Calculated properties

Within RPBE//rev-vdW-DF2, the reaction H2* + F* → HF* + H* on Rh(111) precovered with 11.9 F per nm² (1.01 nm² cell) is found to have an activation energy E_a (reference: reactants adsorbed separately) of 0.13 eV.

Within DD-RSH-CAM, the point defect Ir_B in c-BP is found to have an E_ZPL (electron capture, initial charge +1) of 1.10 eV.

Within HSEsol, the Ti_Ga-Ca_Ga complex in monoclinic Ga2O3 (in its lowest form at each charge) (remark: the supercell may bias an open shell's anisotropy; not checked against measurements) is found to have a formation energy shift per percent of tensile biaxial (001) strain, q = +1, at E_F = E_V of -212 meV/% and a strain sensitivity of the charged-state formation energy at the VBM, q = +1, uniaxial tensile stress along [100], signed per unit tensile strain of -34 meV/%.

Within HSE06 on r2SCAN geometries, interstitial boron atom at a 30° Shockley partial dislocation in C in Fd-3m (Burgers vector 1/6⟨112⟩, line along ⟨110⟩, glide plane (111), core structure: glide set, with its core atoms paired along the line, one defect per 10.1 Å of line) (remark: not checked against measurements) is found to have a charge transition level ε(0/-1) in the bulk, relative to the VBM of 2.49 eV and a charge transition level ε(-1/-2) in the bulk, relative to the VBM of 5.09 eV.